formula & symmetry & case & method & calculated band gap [eV] \\
\hline
ordered Mg0.2Zn0.8Se0.2Te0.5S0.3 & Pm & - & RS-DDH & 1.75 \\
Ti4NbGe3 & I4/mcm & - & hybrid DFT (HSE06) & 0.00 \\
Fe3RuCo2Ni2 & Fmm2 & - & hybrid DFT (HSE06) & 0.00 \\
EuI2 & Pbca & - & HSEsol & 3.29 \\
Ti3Nb3C2As2 & Cm & - & DFT-PBEsol & 0.00 \\
ScZr2N3 & - & (10-10) film, about 11 Å thick ({211} on the underlying cubic axes), with O for the outermost N & BEEF-vdW & 0.00 \\
HfZrTiNi & I4/mmm & - & LAK & 0.00 \\
PbGaF5 & C2/c & - & DD-RSH-CAM & 8.08 \\
Mn2FeAs & F-43m & (110) surface, 6.0 Å film & PBEsol+DMFT & 0.00 \\
Pb4CdTeS4 & Immm & - & r²SCANh & 0.94 \\
ordered In0.5Ga0.5NbO4 & P2 & - & OFR2 & 3.23 \\
ordered W0.5Mo0.5S0.5Se1.5 & P2_1/m & - & HISS & 1.56 \\
RuPd3Si4 & Pm & - & DFT (LDA) & 0.00 \\
ordered Cd0.8Hg0.2Se0.4Te0.6 & R3m & - & hybrid DFT (HSE06) & 0.70 \\
NiAgCu2 & R3m & (11-20) surface plane, film thickness 6.6 Å & HISS & 0.00 \\
RbInP & C2/m & (010) surface, 6.2 Å film & r²SCAN+rVV10+SOC & 0.35 \\
Cs2AgAuCl2Br4 & I4/mmm & (100) surface plane, film thickness 7.5 Å & DFT-PBEsol & 1.28 \\
ordered Sr0.75Ca0.25Se & Pm-3m & - & GW (G0W0 from PBE) & 3.44 \\
W5Mo7 & C2/m & (100) surface plane, film thickness 6.7 Å & DFT-PBEsol & 0.00 \\
AuAg2InSn & Fmm2 & - & vdW-DF3-opt2 & 0.00 \\
Hf2IrAl3 & P63/mmc & - & DFT-PBEsol & 0.00 \\
Hf4FeSi & P4/mcc & (101) surface, 4.1 Å film & hybrid DFT (HSE06) & 0.00 \\
TiMoAl2 & Imm2 & - & vdW-DF3-opt2 & 0.00 \\
AgZn4 & I4/mmm & (101) surface plane, film thickness 8.2 Å & hybrid DFT (HSE06) & 0.00 \\